Computed values

r2SCAN meta-GGA predicts that tetragonal CrPt₆Cu (space group P4/mmm) (P4/mmm site ordering, fraction of unlike pairs = 67%) has a density of states within about 0.4 eV of the Fermi level of 0.983 states/eV per atom, a spin polarisation near the Fermi level of 26.91 % and a largest spin moment on one atom of 2.781 μB.
DFT (PBEsol) predicts that Ti4Co2AuIn4 (space group P2/m) has a density of states within about 0.4 eV of the Fermi level of 0.721 states/eV per atom.
PBEsol+SOC gives trigonal FeNi₂Co₉N₃ (space group P3̄m1) a density of states within about 0.4 eV of the Fermi level of 1.143 states/eV per atom, a largest spin moment on one atom of 3.028 μB and a largest orbital moment on one atom, in size of 0.076 μB.
DFT-LDA predicts that tetragonal Sc₄NiIn₃ (space group P4/mmm) (nonmagnetic calculation) has a density of states within about 0.4 eV of the Fermi level of 0.798 states/eV per atom.
DFT-LDA gives tetragonal V₂CrIr₉ (space group P4/mmm) a density of states within about 0.4 eV of the Fermi level of 0.750 states/eV per atom, a spin polarisation near the Fermi level of 24.51 % and a largest spin moment on one atom of 1.666 μB.
r2SCAN meta-GGA predicts that rhombohedral Bi₂Sn₃Sb₆ (space group R3m) (under 1 GPa pressure) has a density of states within about 0.4 eV of the Fermi level of 0.365 states/eV per atom.
r2SCAN meta-GGA predicts that hexagonal Nb₃GeO₆ (space group P6₃22) (-0.8% isotropic strain within the (0001) plane) has a density of states within about 0.4 eV of the Fermi level of 0.436 states/eV per atom, an energy relative to the unstrained cell of 2.610 meV/atom and a mean in-plane stress, positive in tension of -3.727 GPa.
SCAN+rVV10 gives orthorhombic V₅CrMn₆ (space group Immm) a density of states within about 0.4 eV of the Fermi level of 0.551 states/eV per atom.